Calculated properties

According to rev-vdW-DF2, the reaction cyclo[CH2CH2CH2CH2CH2CH2CH2CH2]* → cyclo[CH2CH2CH2CH2CH2CH2CH2CH]* + H* on Rh(100) (remark: this method missed its lab check) has a forward barrier E_a,fwd, referenced to the adsorbed reactant of 0.46 eV and an E_a,app (from the gas-phase reactant) of -0.40 eV.
According to binary-encounter-Bethe (BEB) theory on Hartree-Fock orbitals with an ωB97M-V threshold, gaseous IrF3Cl (name: chlorotrifluoroiridium) (remark: not checked against measurements) has a rate coefficient for ionization by electron impact (Maxwell–Boltzmann distribution, k_BT_e = 2 eV) of 3.9e-17 m³/s and a rate coefficient for ionization by electron impact (Maxwell–Boltzmann distribution, k_BT_e = 3 eV) of 5.5e-16 m³/s.
At the CCSD(T)//ωB97X-D3(BJ) level, the gas-phase dissociative ionization e⁻ + SiF3(OAc) → SiF2(OAc) + F⁺ + 2 e⁻ (remark: not checked against measurements) shows a thermochemical threshold E_th(0 K) of 24.39 eV.
At the r²SCAN with a full core hole level, an O atom (neighbours In at 2.13 Å (which has 6 O), In at 2.13 Å (4 O), In at 2.17 Å (5 O), In at 2.39 Å (6 O); 2.36 Å from the defect) at an O vacancy (charge 0; the missing O was bonded to 3 In; nearest metals In at 1.6 Å, In at 2.0 Å, In at 2.1 Å, Zn at 3.6 Å and Zn at 3.6 Å) in a-In-Zn-O (cation ratio In:Zn = 2:1) (1 eV broadening, energy scale calibrated to ZnO's measured peak) (remark: such values missed their lab check; a learned potential made the glass) shows an onset energy of the oxygen K-edge NEXAFS spectrum at the 0.25 Mb level of 530.73 eV, an O K-edge XAS centroid (528–548 eV) of 538.09 eV, an O K-edge XAS peak position (1st of 2 peaks) of 534.2 eV and an O K-edge XAS peak position (peak 2 of 2) of 538.7 eV.
According to RPBE ΔSCF on r²SCAN+rVV10 geometries, a Ru atom (in C14H18Ru; bonded to H and 6 C, and to 3 Ru of the surface) of reacted Ru(EtCp)2 (rearranged) on bare Ru(0001) (coverage 0.99 per nm²) (remark: not checked against measurements; other products may be lower; less sure for a transition metal in a compound) has a core-level Ru 3d5/2 binding-energy shift (relative to Ru bonded to 10 C in gaseous Ru(EtCp)2, after adding the adsorbate-free surface's work function) of -0.49 eV.
At the ωB97M-V/SMD//B3LYP-D4 with 12 explicit outer waters level, [V(H3SiO4)(H2O)5]²⁺(aq) (octahedral, triplet, ligand bound by 1 O, protonated at O ×3; ligand, in any protonation state: silicate) shows a total charge on the outer waters from IAO population analysis of 0.75 e.
At the transition-state theory with Eckart tunneling on ωB97M-V//ωB97X-D3(BJ) level, the MoCl3 + SiCl4 abstraction channel of the gas-phase MoCl4 + SiCl3 reaction (remark: not checked against measurements; overstated, as the saddle lies below the reactants) shows a log10 k at 100 °C (high-pressure limit, k in cm³ molecule⁻¹ s⁻¹) of -12.3, a log10 k at 200 °C (high-pressure limit, k in cm³ molecule⁻¹ s⁻¹) of -13.0, a log10 k at 300 °C (high-pressure limit, k in cm³ molecule⁻¹ s⁻¹) of -13.4 and a log10 k at 400 °C (high-pressure limit, k in cm³ molecule⁻¹ s⁻¹) of -13.7.
At the rev-vdW-DF2 level, HCOOH adsorbed on Mo(110) precovered with 1.1 PhMe per nm² (1.75 nm² cell) (remark: this method missed its lab check on clean surfaces) shows an adsorption energy ΔE_ads (exothermic negative) of -1.69 eV.
At the r2SCAN level, the F-doped Σ17(530)[001] symmetric tilt grain boundary in bcc W (substituting for W, 1.14 solute atoms per nm²) shows a minimum F-W distance of 2.21 Å, a Bader charge of the F solute of -0.81 e and a GB expansion along the plane normal, referenced to the clean GB of -0.08 Å.
According to TASK, an O vacancy near the o-Hf0.5Zr0.5O2(100)/a-Al2O3 interface (2.9 Å into the amorphous Al2O3 from interface 2, at a site bonded to 3 Al) (remark: one site in one model; a lower structure may be missing; the same calculation in HSE06 missed its lab check) has a (+2/0) charge transition level above the VBM of orthorhombic Hf0.5Zr0.5O2 of 4.81 eV.
According to PBEsol ΔSCF on HSE06 geometries, an O atom (bonded to 4 Ga at 1.97 to 2.19 Å; 0.2 Å from the defect's centre; 1.4 Å into the GaN from the interface at the Ga face (0001) of GaN) at an N vacancy (charge 0; spin moment 1 μB; 1.3 Å into the GaN from the interface at the Ga face (0001) of GaN) in a stack of SiO2/GaN stack with interfaces on the polar GaN faces (remark: atoms' shifts narrowly missed their lab check; one small model of the interface; the mean of any spin-split line; atoms move off their sites) has an O 1s binding energy shift with respect to the same atom without the defect of 1.23 eV.
At the PBEsol ΔSCF on HSE06 geometries level, an added O atom (bonded to 1 As at 1.79 Å and 1 In at 2.08 Å with an angle of 125°; 1.5 Å into the In0.5Ga0.5As from the interface) at an As dangling bond (backed by one As, one Ga and one In) with O in place of the As (charge 0; 1.5 Å into the In0.5Ga0.5As from the interface) in a stack of overlayer of Al2O3 on (001)-oriented In0.5Ga0.5As terminated by arsenic atoms (remark: atoms' shifts narrowly missed their lab check; one small model of the interface; the alloy is an ordered stand-in; includes this model's interface dipole) shows an O 1s binding energy shift relative to the average inside the defect-free amorphous Al2O3 of -2.85 eV, an initial-state term of the O 1s XPS chemical shift, measured from the mean peak position within the amorphous Al2O3 layer of the model without the defect of -1.01 eV and a core-hole screening part of the oxygen 1s XPS peak shift from the mean position inside the defect-free amorphous Al2O3 layer of -1.84 eV.
According to optB88-vdW//rev-vdW-DF2, the reaction Ni(tmeda)Cl* + Al(CH3)3Cl* → Ni(tmeda)(CH3)Cl* + Al(CH3)2Cl* on Al-terminated Ni2Al3(10-11) (tmeda: tetramethylethylenediamine) (remark: this method puts whole depositions too far uphill; a bond is so stretched that an adsorbate may be little more than its pieces) has an energy change of the surface reaction, each species adsorbed on its own of 0.01 eV.
At the DD-PBE0 on HSE06 geometries level, a defect pair of Al on the Y site and N on the O site in cubic Y2O3 in Ia-3 (charge +2, spin 1/2, on the Y site with 6 O at a mean 2.28 Å, about C1 symmetry, nucleus: Y with 6 O at 2.19 to 2.44 Å, 3.35 Å from the atom with the most spin) (remark: the isotropic part lacks core polarization) shows a ⁸⁹Y Fermi contact coupling a_iso of -5.80 MHz and an Y-89 axial HFCC b (A∥ = a_iso + 2b) of -0.82 MHz.
At the r²SCAN on r²SCAN+rVV10 geometries level, an O atom (bonded to Mo, and to Cu of the surface) of intact adsorbed MoO2Cl2 on bare Cu(100) (coverage 0.99 per nm²) (remark: at best metastable, as a reacted form is lower) shows a Bader effective charge of oxygen in the ground state of -0.88 e, a net Bader charge of the core-ionized oxygen atom, core-hole charge included of -0.64 e and a core-hole-induced increase in the adsorbate's Bader electron count (overestimates CT) of 0.89.
At the RPBE//r²SCAN+rVV10 level, a neutral Te atom on Si's site in unpassivated, adsorbate-free Si(001) surface, 2×1 (2.36 nm² cell) (remark: r2SCAN+rVV10 missed its lab check; a structure isn't fully relaxed; may include the trapping of the dopant's carrier) shows an E_seg(9→2), negative = favourable of -1.23 eV and a ΔE(9→6), negative when favorable of -0.26 eV.
According to r²SCAN+rVV10, the band of the Ta-Cl stretch of Cl bonded to Hf and Ta (mixed with the Ta-Cl stretch of Cl bonded to Ta; one mode per cell) at the reacting site after the step O-H* + TaCl5 → O-TaCl4* + HCl on hydroxylated monoclinic HfO2(-111), with 2.3 terminal OH and 2.3 bridging OH per nm² (1.3 nm² cell) (remark: such values missed their lab check in r2SCAN+rVV10; the product may have lower forms; less sure, as it couples to atoms that were held) has a vibrational frequency in the harmonic approximation of 317 cm-1 and a harmonic wavenumber with deuterium substituted for hydrogen of 316 cm-1.
According to r2SCAN, a defect pair of Al on the Si site and O on the N site in beta-Si3N4 (on the N site with 3 Si neighbours at a mean 1.73 Å, net spin 0 μB at charge 0 and 1 μB at charge -1) (remark: one charge is never the lowest (negative U); one vibration describes it poorly; such values missed their lab check) has a Huang–Rhys factor in charge state 0, starting from the geometry of charge state -1 of 48, an effective vibrational quantum ħΩ at charge 0 along the generalized coordinate Q between charge states 0 and -1 of 66 meV, an effective vibrational quantum ħΩ at charge -1 along the generalized coordinate Q between charge states 0 and -1 of 38 meV and a luminescence band width at 0 K for capture of a hole by the defect with charge -1 of 0.56 eV.
At the r2SCAN level, Al-Ta co-doped Pbcn HfO2 (6.25 cat.% Al, 6.25 cat.% Ta) (clamped to the polar phase's (001) plane at 0% biaxial strain, in its own lowest orientation, one quasi-random Hf28Al2Ta2O64 cell) (remark: not checked against measurements) shows a relative energy with respect to the ferroelectric Pca2_1 film of 18.4 meV per formula unit.
At the rev-vdW-DF2 level, the band of the antisymmetric C-H stretch of CH3 bonded to N (2 modes per cell) at the reacting site after the step SiMe3* → SiMe2* + Me* (earlier: SiMe3(NMe2) dissociates at its bond to NMe2) on adsorbate-free Ir(111) (1.0 nm² cell) (remark: not checked against measurements; the product may have lower forms) shows an IR intensity per cell with the field normal to the surface of 1.0 km/mol.
At the harmonic transition-state theory on rev-vdW-DF2 level, the surface reaction Al(CH3)2Cl(a) → Al(CH3)Cl(a) + CH3(a) on Al-terminated Al3Ti(110) with F preadsorbed at 15.0 atoms nm⁻² (1.4 nm² cell) (remark: this method missed its lab check on clean surfaces' barriers; the surface itself rearranges; the layer rearranges into a higher form than its reference, and a lower one may exist; the layer has a lower arrangement that the search missed; the barrier may be too high, as the path starts above the reactants' lowest state; may include a further rebuilding of the surface; may be too fast, as any rise to the separated fragments isn't counted) shows a decadic logarithm of the forward rate coefficient in s⁻¹ at 200 °C of -2.7, a decadic logarithm of the forward rate coefficient in s⁻¹ at 300 °C of 0.0 and a decadic logarithm of the forward rate coefficient in s⁻¹ at 400 °C of 1.8.
At the harmonic transition-state theory on rev-vdW-DF2 level, the reaction Si2Cl6* → SiCl2SiCl3* + Cl* on Si-terminated C54-TiSi2(111) precovered with 3.3 (Cp) per nm² (1.82 nm² cell) (remark: this method missed its lab check on clean surfaces' barriers; the barrier may be too high, as the path starts above the reactants' lowest state; the barrier may be too low, as DFT didn't follow the whole path; may be too fast, as any rise to the separated fragments isn't counted) shows a decadic logarithm of the forward rate coefficient in s⁻¹ at 200 °C of -1.6, a decadic logarithm of the forward rate coefficient in s⁻¹ at 300 °C of 1.0, a decadic logarithm of the forward rate coefficient in s⁻¹ at 400 °C of 2.8 and a decadic logarithm of the reactive sticking coefficient at 300 °C in the absence of blocking by the layer of -11.5.
At the transition-state theory on r²SCAN+rVV10 level, Pb/Au(100) (single adatom) (remark: this method missed its lab check on barriers) shows a surface-diffusion hop rate per path, lowest-barrier direction, 25 °C of 110 s⁻¹, a surface-diffusion hop rate per path, lowest-barrier direction, 100 °C of 12000 s⁻¹, a surface-diffusion hop rate per path, lowest-barrier direction, 250 °C of 2.5e+06 s⁻¹ and a surface-diffusion hop rate per path, lowest-barrier direction, 400 °C of 4.8e+07 s⁻¹.
At the HSE06 level, interstitial Ta in HfSiO4 in I41/amd (in the lowest form on its migration path) (remark: a rival form or path lies close; not checked against measurements) shows a relaxation volume ΔV_rel of the +2 charge state, Fermi energy at the valence band edge of 14.9 Å^3 and a relaxation volume of the defect with charge +2, electron chemical potential at the CBM of 22.8 Å^3.
At the ωB97M-V/SMD//B3LYP-D4 level, neutral Si–O bond hydrolysis in Si(OSiH3)(OH)2–OH (SiO2 cluster model) in water (3 further explicit waters, in pure water, associative path) (remark: this method missed its lab check; in ωB97M-V/SMD it lies below a neighboring minimum, so is no barrier from that side) shows a Gibbs free energy of TS2 (2 H transfers) relative to the separated reactants at 25 °C of 82.3 kJ mol⁻¹ and a ΔG‡ of TS3 (step with 2 H transfers) with respect to the separated reactants at 25 °C of 83.6 kJ mol⁻¹.
According to PBEsol on r²SCAN geometries, the recoil ejection of O from the surface of bare bixbyite In2O3(111) (kick 50° from the outward normal at a random open azimuth to the O atom, which has 3 O-In bonds to the surface and is outermost, 1.78 nm² cell at 0 K) (remark: not checked against measurements; not converged with the k-mesh) has a single-point removal energy of neutral O with no geometry optimization of 6.04 eV.
At the transition-state theory on rev-vdW-DF2//r²SCAN+rVV10 level, the etch step CH2F2(g) → CH2F (on 1 As) + F (on 1 In) (CH2F2 breaking its C-F bond) on pristine InAs(110) (1.57 nm² cell) (remark: not checked against measurements) shows a log10 of the reaction rate per free site in s⁻¹ from the gas phase at 1 Torr and 25 °C of -8.5, a log10 of the reaction rate per free site in s⁻¹ from the gas phase at 1 Torr and 250 °C of -4.1, a log10 of the reaction rate per free site in s⁻¹ from the gas phase at 1 Torr and 600 °C of -1.5, a log₁₀ of the surface reaction rate constant k (s⁻¹) from the adsorbed state at 25 °C of -2.1, a log₁₀ of the surface reaction rate constant k (s⁻¹) from the adsorbed state at 250 °C of 3.9 and a log₁₀ of the surface reaction rate constant k (s⁻¹) from the adsorbed state at 600 °C of 7.1.
According to PBEsol on HSE06 geometries, Hf on La's site next to a vacancy of La in hexagonal La2O3 in P-3m1 (charge +1, spin 1/2, about C1 symmetry, nucleus: O with 1 O at 1.33 Å and 2 La at 2.63 to 2.79 Å, part of the defect and with the most spin) (remark: a lower, rearranged state exists) has an isotropic hyperfine parameter a for ¹⁷O of -17.6 MHz, a uniaxial hyperfine constant b of the oxygen-17 nucleus (A∥ = a + 2b) of -80.4 MHz, an eQV_zz/h at the ¹⁷O nucleus of 15.0 MHz and a net spin within the atom's Voronoi cell of 0.484 electrons.
At the r²SCAN with a full core hole level, an O atom (neighbours Ga at 1.85 Å (which has 5 O), Zn at 2.15 Å (4 O), In at 2.23 Å (6 O), In at 2.25 Å (5 O); 2.44 Å from the defect) at an O vacancy (charge +2; the missing O was bonded to 2 In and 1 Ga; nearest metals Ga at 2.3 Å, In at 2.5 Å, Zn at 2.6 Å, In at 2.9 Å and Zn at 3.2 Å) in amorphous InGaZnO4 (cooled at 3 K/ps) (remark: such values missed their lab check; a learned potential made the glass; includes a lasting rearrangement of the glass) shows an O K-edge XAS onset shift vs. the same atom in the defect-free structure of 0.35 eV and a ΔE_centroid (O K-edge XAS, relative to the same atom without the defect) of 0.03 eV.
At the PBEsol level, layered hexagonal (held flat) AlN with Sr on 12.5% of the cation sites and Hf on 12.5% of the cation sites (stress-free, one quasi-random Al36Sr6Hf6N48 cell) (remark: the same calculation in HSE06 missed its lab check) shows a theoretical band gap (counting any defect levels) of 1.99 eV.
At the HISS level, interstitial C in 3C-SiC in F-43m (net spin 0 μB at charge +2 and 1 μB at charge +1) (remark: the carrier changes its orbital on the way; from an extrapolated curve; such barriers missed their lab check, and real ones can be far lower) shows a classical barrier for electron capture at charge state +2 (configuration-coordinate diagram) of 0.28 eV.
At the r2SCAN level, a free-standing 1.01 nm diameter [100] nanowire of TiAl in P4/mmm (indices of the four-atom cell, 20 atoms per repeat, as Al10Ti10) (remark: magnetic here, unlike the bulk, perhaps spuriously) shows a mean bond-length relaxation (d_relaxed − d_ideal)/d_ideal from the ideal cut of -1.6 % and a greatest width of the nanowire between atomic centres of 8.7 Å.